DFT results

Calculations on PdCu5 [P-62m] (on the lattice of PdZn5) with r2SCAN+D3(BJ)-ATM yield a D(E) averaged from about 0.2 eV below to about 0.2 eV above EF of 0.355 states/eV per atom.

Calculations on orthorhombic B5N4Sb [Imm2, orthorhombic] with DFT-PBEsol yield a D(E) averaged from about 0.2 eV below to about 0.2 eV above EF of 0.182 states/eV per atom.

With rev-vdW-DF2, we obtain for orthorhombic WMoPt2 [Pmmm, orthorhombic] a D(E) averaged from about 0.2 eV below to about 0.2 eV above EF of 0.810 states/eV per atom and a Fermi-surface average of vF of 3.681 10⁵ m/s.

With SOGGA, we obtain for tetragonal SrAuSn3 [I4mm, tetragonal] a D(E) averaged from about 0.2 eV below to about 0.2 eV above EF of 0.289 states/eV per atom.

With DFT-PBEsol, we obtain for Cd2SnSiAs4 [I-42m] a D(E) averaged from about 0.2 eV below to about 0.2 eV above EF of 0.106 states/eV per atom, a G_VRH of 24.67 GPa, a Young's modulus E in the Hill approximation of 65.06 GPa, an elastic stiffness coefficient c11 of 78.53 GPa, an elastic stiffness coefficient c12 of 48.69 GPa and an elastic stiffness coefficient c13 of 48.99 GPa.

Calculations on monoclinic PtAlF6 [C2/m, monoclinic] with hybrid DFT (HSE06) (remark: doubtful: the average over energy may be far from the value at the Fermi level itself, and can even change the other way) yield a D(E) averaged from about 0.2 eV below to about 0.2 eV above EF of 0.649 states/eV per atom.

With AM05, we obtain for orthorhombic NbAl2 [Cmmm, orthorhombic] a D(E) averaged from about 0.2 eV below to about 0.2 eV above EF of 0.440 states/eV per atom.

With HISS+SOC, we obtain for orthorhombic Ru2CuAl3 [Cmmm, orthorhombic] a D(E) averaged from about 0.2 eV below to about 0.2 eV above EF of 0.192 states/eV per atom.